crystal; space group; case; functional; remark; result
OH/H-terminated Si(100)-(2×1) (one of each per dimer, all OH on the same side of the dimer row); -; "C atom (in a molecule with no bond to the surface; bonded to 2 H, O and C) of intact adsorbed SiMe3(OEt), 0.85 nm⁻² coverage"; HSE06 ΔSCF on r²SCAN+rVV10 geometries; "not checked against measurements; the surface is metastable, as it has a lower form"; core-level C 1s binding-energy shift (relative to C bonded to 2 H, O and C in gaseous SiMe3(OEt)) -0.23 eV
gallium zinc oxide (amorphous, 2 Ga per 1 Zn); -; "O atom (neighbours Ga at 1.77 Å (which has 4 O), Ga at 1.85 Å (3 O), Zn at 2.20 Å (5 O); 3.14 Å from the defect) at an O vacancy (charge 0; the missing O was bonded to 2 Ga and 2 Zn; nearest metals Ga at 1.6 Å, Ga at 1.8 Å, Zn at 2.5 Å, Zn at 2.6 Å and Zn at 2.8 Å)"; r²SCAN with a full core hole; "such values missed their lab check; a learned potential made the glass"; "chemical shift of the O K absorption edge onset vs. the same atom with the defect absent -0.79 eV; O K-edge absorption centroid shift relative to the same atom without the defect 0.18 eV"
bulk SiGe (F-43m) in which 3.12% of the germanium sites are occupied by cadmium (impurity density 7.3×10²⁰ cm⁻³); -; ordered alloy, neutral dopants in a periodic supercell, undoped r2SCAN lattice parameters, without SOC; HSE06 on r²SCAN geometries; "not checked against measurements; its carriers are neither clearly free nor bound; the valence band edge is ill-defined"; "computed minority-spin in-gap impurity band centroid above the valence band edge 0.36 eV; computed low-energy edge of the spin-minority impurity band (IB) in the forbidden gap, measured from the VB top 0.18 eV; computed in-gap impurity band (IB) upper edge for minority spin (VBM = 0) 0.58 eV; band filling of the minority-spin impurity states in the gap 0.0 %; dopant (Cd) contribution to the spin-minority defect band in the gap 15 %; weight on the first coordination shell of Cd of the minority-spin impurity band (IB) within the bandgap 25 %"
amorphous In-Ga oxide (In:Ga = 1:1); -; "O atom (bonded to 2 In and 2 Ga; to 1 In and 2 Ga without the defect; 3.07 Å from the defect) at an O vacancy (charge 0; the missing O was bonded to 2 In and 1 Ga; nearest metals Ga at 1.6 Å, In at 2.0 Å, In at 2.3 Å, In at 3.6 Å and In at 3.7 Å)"; r²SCAN; "not checked against measurements; a learned potential made the glass; with the core hole its sign may differ"; "O 1s binding energy shift in the initial-state approximation, relative to the O mean in the pristine film 0.41 eV; initial-state O 1s core-level shift (CLS) from the same atom's binding energy in the pristine structure -0.02 eV"
wurtzite GaN; P63mc; F_{N}-Fe_{Ga} pair, charge +2, spin 5/2, about Cs symmetry, nucleus: Ga with 4 N at 1.93 to 1.96 Å, 3.2 Å from the atom with the most spin, mean of 2 alike, the lower in isotropic coupling's size of 2 such; r²SCAN on HSE06 geometries; "the isotropic part lacks core polarization; in a test radical the isotropic part was over 25% off the all-electron value"; "isotropic hf interaction constant a of ⁶⁹Ga 7.96 MHz; axial hyperfine coupling constant b of ⁶⁹Ga (with A∥ = a + 2b) 1.43 MHz"
4H-SiC slab with a bare (11-20) face; -; "surface Si atom (bonded to 3 C, and to N of the adsorbate; 0.1 Å below the adsorbate-free surface's top heavy atom) beside reacted SiMe3(NMe2) (split into C4H12NSi (on C and Si) and CH3 (on Si)), 0.93 nm⁻² coverage"; r²SCAN on r²SCAN+rVV10 geometries; other products may be lower; "atoms-in-molecules (AIM) charge on Si in the ground state 2.81 e; Bader atomic charge q(Si) in the core-hole final state, hole charge counted 2.03 e"
the reaction SiCl* → Cl* + Si* on Si-terminated NbSi2(10-12) precovered with 3.9 N per nm²; -; 1.53 nm² cell; rev-vdW-DF2; "the layer has a lower arrangement that the search missed; the surface itself rearranges; the search may have missed a lower arrangement of the layer"; "silicon-chlorine distance in the activated complex (bond being broken) 2.62 Å; TS imaginary mode frequency with a frozen slab (absolute value) 72 cm⁻¹; q_Bader(ads) at the TS -0.54 e; ΔE_ZPE‡ for the forward reaction -0.02 eV"
GaP (F-43m) with Se on 6.25% of the P sites (1.5×10²¹ cm⁻³); -; periodic array of neutral dopants, at the undoped r2SCAN lattice, no spin-orbit coupling; HSE06 on r²SCAN geometries; this method missed its lab check; computed host band gap change from the same number of free electrons alone (jellium countercharge, no dopant atoms) -0.061 eV
amorphous In-Ga-Zn oxide (In:Ga:Zn = 5:1:3); -; O atom (bonded to 2 In and 1 Zn at 1.96 to 2.14 Å), defect-free, quenched sample 6; HSE06 on r²SCAN geometries; "such values missed their lab check; a learned potential made the glass"; ¹⁷O NMR quadrupolar coupling parameter C_Q 4.27 MHz
sphalerite ZnSe; -; Ti_{Zn}, total magnetic moment 0 μB for q = +2 and 1 μB for q = +1; r²SCAN; this method missed its lab check; "(2+/+) defect level above the top of the valence band 0.32 eV; (2+/+) defect level below the bottom of the conduction band 1.56 eV"
O2 on F-passivated α-Al2O3(1-102) with 8.2 terminal and 8.2 bridging F per nm²; -; intact molecule, surface coverage 0.82 nm^-2; rev-vdW-DF2//r²SCAN+rVV10; "not checked against measurements; the surface is metastable, as it has a lower form"; adsorption energy (negative if bound) -0.09 eV
Si3N4 on the polar planes of GaN; -; "Ga atom (bonded to 3 N at 1.86 to 1.87 Å; 2.4 Å from the defect's centre; 4.1 Å into the GaN from the interface at the N face (000-1) of GaN) at an N vacancy (charge +3; 3.3 Å into the GaN from the interface at the N face (000-1) of GaN) in a stack"; HSE06; one small model of the interface; q_IAO(Ga) in the ground state 0.89 e
a-SiO2 (4.1 OH/nm²); -; "C atom (in C12H33HfN4; bonded to 3 H and N; C-N 1.48 Å) of reacted Hf(NEtMe)4 (turned into C12H33HfN4 (with H from the slab, on O)), 0.69 nm⁻² coverage"; PBEsol ΔSCF on r²SCAN+rVV10 geometries; "not checked against measurements; one small patch, and a learned potential made the glass; the surface is metastable, as it has a lower form; other products may be lower"; core-level C 1s binding-energy shift relative to C bonded to 3 H and N in gaseous Hf(NEtMe)4, a mean over 4 such atoms -0.21 eV
gallium zinc oxide (amorphous, 1 Ga per 5 Zn); -; "O atom (bonded to 1 Ga and 2 Zn; 2.85 Å from the defect) at interstitial H (charge -1; as H on metal; nearest metals Zn at 1.5 Å, Zn at 2.0 Å, Zn at 2.7 Å, Zn at 2.8 Å and Zn at 3.0 Å)"; HSE06 on r²SCAN geometries; "such values missed their lab check; a learned potential made the glass; usually not the lowest form at this charge"; ¹⁷O NMR quadrupolar coupling parameter C_Q 5.39 MHz
Fe; Im-3m; cleavage along a (100) plane doped with Si at Fe sites, Si at the cleaved surface after relaxation, Si areal density 3.22 nm⁻², i.e. 1 per 4 in-plane primitive cells, uncharged cell, interlayer spacing 1.39 Å at the cut; PBEsol; -; workfunction (of the face with Si) 4.03 eV
Ni(CH2CHCH2)2 on Ni/Si-terminated NiSi(111) with 5.2 preadsorbed Cl atoms/nm²; -; in-plane cell area 1.16 nm²; rev-vdW-DF2; "this method missed its lab check on clean surfaces; the layer rearranges into a higher form than its reference, and a lower one may exist; the search may have missed a lower arrangement of the layer"; adsorption energy E_ads (negative = bound) -1.68 eV
indium gallium oxide (amorphous, 1 In per 2 Ga); -; O atom (neighbours Ga at 1.80 Å (which has 4 O), Ga at 1.86 Å (4 O), In at 2.22 Å (5 O)), defect-free, melt-quenched sample 8, broadened by 1 eV, energy scale aligned to the experimental peak of ZnO; LAK with a full core hole on r²SCAN geometries; "such values missed their lab check; a learned potential made the glass"; "O K-edge absorption onset at a cross section of 0.25 Mb 532.30 eV; centre of gravity of the oxygen K-edge X-ray absorption spectrum over 528–548 eV 538.78 eV; O K-edge NEXAFS peak position (1st of 2) 533.7 eV; absorption peak position E_peak at the O K edge (peak 2 of 2) 537.6 eV"
amorphous mixed oxide of indium, gallium and zinc in the atomic proportions 1:4:1; -; "O atom (neighbours Ga at 1.85 Å (which has 4 O), Ga at 1.88 Å (4 O), Ga at 1.89 Å (4 O); 2.5 Å from the defect) at an O vacancy holding one H (charge +1; as H on metal; the missing O was bonded to 3 Ga; nearest metals Ga at 1.8 Å, Ga at 2.0 Å, Ga at 2.5 Å, Ga at 3.4 Å and In at 3.6 Å)"; HSE06 on r²SCAN geometries; "such values missed their lab check; a learned potential made the glass"; "¹⁷O NMR quadrupolar coupling parameter C_Q 5.47 MHz; EFG asymmetry parameter η 0.27"
amorphous mixed oxide of indium, gallium and zinc in the atomic proportions 5:1:6; -; "Zn atom (neighbours O at 1.83, 1.90 and 1.91 Å; nearest metal Ga at 2.82 Å; 2.56 Å from the defect) at an O vacancy (charge +2; the missing O was bonded to 4 Zn; nearest metals Zn at 2.5 Å, Zn at 2.6 Å, Zn at 2.6 Å, Zn at 2.9 Å and Zn at 3.0 Å)"; HSE06 on r²SCAN geometries; "such values missed their lab check; a learned potential made the glass"; "⁶⁷Zn NMR quadrupolar coupling parameter C_Q 52.1 MHz; EFG asymmetry parameter η 0.54"
Ti(CH3)Cl3 adsorbed on Al-terminated γ-TiAl(110) precovered with 6.6 C2H5 per nm²; -; in-plane cell area 1.37 nm²; optB88-vdW//rev-vdW-DF2; "the same calculation in rev-vdW-DF2 missed its lab check on clean surfaces; the surface itself rearranges; an adsorbed state may be short-lived; may include a further rebuilding of the surface"; adsorption energy E_ads (negative = bound) -0.65 eV
Ti; P63/mmc; freestanding 0.7 nm (0001) film, 3 atomic layers thick, [11-20] transport direction, T = 300 K; r²SCAN; "not checked against measurements; magnetic here, unlike the bulk, perhaps spuriously; functionals differ widely on its moments"; "ballistic electrical conductance per unit transverse length 6.96 G₀/nm; specific ballistic conductance G_b/A 0.775 ×10¹⁵ S/m²; (G_bal/A)/(G_bal/A)_bulk 1.27; conductivity relative to bulk at the same constant relaxation time 1.09; percentage of ballistic conductance carried by majority-spin electrons 70 %"
gas-phase reaction Ru(dmpd)2 + C6H5OH → Ru(OC6H5)(dmpd) + Hdmpd; -; "second reactant: a molecular model of a phenolic hydroxyl; surface modeled: an oxidised carbon mask, or a resist; Hdmpd: 2,4-dimethyl-1,3-pentadiene, dmpd: 2,4-dimethylpentadienyl"; PW6B95-D3(BJ)//ωB97X-D3(BJ); not checked against measurements; Δ_rH(298 K) 120.7 kJ mol⁻¹
Al(CH3)3Br adsorbed on Al-terminated Al3Ta(110) precovered with 8.6 C per nm²; -; in-plane cell area 1.4 nm²; rev-vdW-DF2; "the surface itself rearranges; the layer rearranges into a lower form than its reference; may include a further rebuilding of the surface"; "change in work function due to adsorption -0.13 eV; highest harmonic vibrational frequency of the adsorbate 3076 cm⁻¹"
amorphous mixed oxide of indium, gallium and zinc in the atomic proportions 1:3:2; -; "Ga atom (bonded to 4 O; 2.88 Å from the defect) at interstitial H (charge +1; as a hydroxyl; nearest metals Ga at 2.4 Å, In at 2.5 Å, In at 2.5 Å, Zn at 2.7 Å and Ga at 2.9 Å)"; r²SCAN; "not checked against measurements; a learned potential made the glass; without the cell's charged background, about 0.2 eV higher per unit of positive charge; with the core hole its sign may differ"; "Ga 1s binding energy shift in the initial-state approximation, relative to the Ga mean in the pristine film -0.07 eV; initial-state Ga 1s core-level shift (CLS) from the same atom's binding energy in the pristine structure 0.14 eV"
H abstraction from adsorbed BH2OC(CH3)(CHC(CH3)(O)), giving BHOC(CH3)(CHC(CH3)(O))* + H*, on Rh(100); -; -; harmonic transition-state theory on RPBE//rev-vdW-DF2; a bond is so stretched that an adsorbate may be little more than its pieces; 300 °C reverse rate constant per site at unit coverages, log10(k/s⁻¹) 7.0
bilayer of GaSe-type Ga2SeTe (Te-Ga-Ga-Se from the bottom) on SnSe2 sliding from AbC AccA to AbC BaaB stacking; -; stacking written from the bottom layer up, anion sites capitalized, lattice mismatch fully accommodated by strain; LDA; not checked against measurements; in-plane lattice parameter a 3.819 Å
Al(CH3)2 adsorbed on Al-terminated RuAl(100) precovered with 1.9 dmbd per nm²; -; 1.61 nm² cell, dmbd: 2,3-dimethylbutadiene; RPBE//rev-vdW-DF2; "the same calculation in rev-vdW-DF2 missed its lab check on clean surfaces; the program warned about an electronic state; the clean surface's cell may differ in width"; adsorption energy relative to that on the clean surface (positive = destabilized) 0.29 eV
h-BN; P63/mmc; Mg on B's site next to a vacancy of N, at the measured lattice, charge -1, spin 1/2, about Cs symmetry, nucleus: N with 3 B at 1.47 Å and 1 Mg at 2.34 Å, 4.09 Å from the atom with the most spin; HSE06; -; "smallest-magnitude principal value of the ¹⁴N hyperfine tensor 3.15 MHz; intermediate-magnitude principal value of the ¹⁴N hyperfine tensor 3.20 MHz; largest-magnitude principal value of the ¹⁴N hyperfine tensor 4.88 MHz; part of the ¹⁴N hyperfine constant a_iso due to core-electron spin polarization -0.43 MHz"
indium zinc oxide (amorphous, 1 In per 1 Zn); -; "O atom (bonded to 2 In and 2 Zn; 3.58 Å from the defect) at an O vacancy (charge +2; the missing O was bonded to 1 In and 3 Zn; nearest metals In at 1.9 Å, Zn at 2.2 Å, Zn at 2.6 Å, Zn at 3.0 Å and Zn at 3.3 Å)"; HSE06 on r²SCAN geometries; "such values missed their lab check; a learned potential made the glass; includes a lasting rearrangement of the glass"; ¹⁷O NMR quadrupolar coupling parameter C_Q 3.05 MHz
aqueous conversion of [Bi(C2H6NO)(C2H8NO)(H2O)4]³⁺ (distorted pentagonal bipyramidal, singlet, ligand bound by 1 alcohol O, 1 alcohol OH and 1 amine N, protonated at amine N and coordinated alcohol O) to [Bi(C2H7NO)2(H2O)5]³⁺ (pentagonal bipyramidal, singlet, ligand bound by 1 alcohol O and 1 amine N, protonated at alcohol O and amine N); -; "balanced by liquid water; ligand, in any protonation state: ethanolamine"; ωB97M-V/SMD//B3LYP-D4 with no outer waters; not checked against measurements; standard Gibbs energy difference (products − reactants) at 25 °C 27.3 kJ mol⁻¹
wurtzite AlN; P63mc; C_{Al}, N↑ − N↓ equivalent to 0 μB at q = -1 and 1 μB at q = -2, higher-lying local minimum at q = -1; DD-r²SCAN; "it has rearranged away from the named sites; one charge is never the lowest (negative U); one vibration describes it poorly; such barriers missed their lab check, and real ones can be far lower"; classical barrier to electron trapping by the defect in charge state -1, from configuration-coordinate curves 0.44 eV
Ni(CH2CHCH2)Cp adsorbed on Al/Ni-terminated NiAl(110) precovered with 2.1 CH3CH(CH2)CH3 per nm²; -; in-plane cell area 0.94 nm²; r²SCAN+rVV10//rev-vdW-DF2; the same calculation in rev-vdW-DF2 missed its lab check on clean surfaces; "E_f vs. gas-phase Ni(CH2CHCH2)Cp -0.84 eV; adsorption energy relative to that on the clean surface (positive = destabilized) -0.17 eV"